{"compound": "C₁₂H₁₆N₂O₃", "space_group": "P1̄", "method": "r2SCAN+rVV10 shifted to the HSE06 gap", "589 nm refractive index along an indicatrix axis inclined at 45° to b": 1.59, "refractive index n at 29° from [100] (λ = 589 nm)": 1.74, "refractive index n for 589 nm light polarised at 11° to the c axis": 1.77}
{"compound": "C₁₂H₈MnN₄S₂", "space_group": "C2/c", "method": "r2SCAN+rVV10", "hole effective mass along [010] [mₑ]": 46}
{"compound": "Sr2AlRhO6", "space_group": "Fm-3m", "method": "HSE06 hybrid DFT", "largest unsigned sphere-projected magnetic moment among rhodium sites [Bohr magnetons]": 0.93, "largest unsigned sphere-projected magnetic moment among oxygen sites [Bohr magnetons]": 0.11}
{"compound": "NbNi₂B₂", "space_group": "I4/mmm", "method": "r2SCAN meta-GGA", "shear modulus G [GPa]": 177, "modulus of elasticity in tension [GPa]": 440, "Poisson ratio": 0.24, "mass per unit volume [g/cm3]": 7.98, "B [GPa]": 284, "universal anisotropy": 0.20}
{"compound": "Tl₃Dy₃PaS₈", "space_group": "R3̄m", "method": "r2SCAN+rVV10", "magnetic moment at the protactinium sites with 4f moments omitted [Bohr magnetons]": 0.89}
{"compound": "Ba₂Au₃Ga₄Al", "space_group": "P4̄m2", "method": "r2SCAN meta-GGA", "real permittivity ε′ at 633 nm": -7.0, "imaginary part of the dielectric function at 633 nm": 23}
{"compound": "Ca₂AuSb", "space_group": "P4/mmm", "method": "HSE06 hybrid DFT", "theoretical electronic band gap Eg with SOC included [eV]": 0.00}
{"compound": "La₈IrAg₂", "space_group": "C2/m", "method": "r2SCAN meta-GGA", "theoretical electronic band gap Eg with SOC included [eV]": 0.00}
{"compound": "TlBaSBr", "space_group": "R3m", "method": "r2SCAN+rVV10", "Br quadrupolar coupling constant CQ (absolute value) [MHz]": 7.37, "position of the highest-frequency peak in the bromine NQR spectrum [MHz]": 3.69}
{"compound": "La₆Ir₂TeSe₃", "space_group": "C2/m", "method": "HSE06 hybrid DFT", "theoretical band gap [eV]": 0.00}
{"compound": "Fe₅CoPt₄", "space_group": "Pmmm", "method": "r2SCAN meta-GGA", "electron occupation of the 3d subshell per iron atom": 6.5, "Fe 3d-band center vs. EF (occupied states) [eV]": -3.34, "electron occupation of the 3d subshell per cobalt atom": 7.8, "Co 3d-band center vs. EF (occupied states) [eV]": -2.44, "electron occupation of the 5d subshell per platinum atom": 9.1, "Pt 5d-band center vs. EF (occupied states) [eV]": -3.90}
{"compound": "Ti₆Sn₂N", "space_group": "P3̄m1", "method": "r2SCAN meta-GGA", "volume [Å³/atom]": 16.2}